Simulation summary

At the HSEsol level, MgSnP2 in I-42d shows a magnetic moment per atom of 0.00 Bohr magnetons per atom. At the r²SCAN+rVV10 level, Pt<sub>2</sub>Ba<sub>4</sub>Br in R-3m shows a magnetic moment per atom of 0.00 Bohr magnetons per atom. At the DFT-r2SCAN level, silver aluminum telluride in P-4m2 shows a magnetic moment per atom of 0.00 Bohr magnetons per atom. According to DFT-r2SCAN, CsCl-type AlGd in Pm-3m has a magnetic moment per atom of 0.00 Bohr magnetons per atom.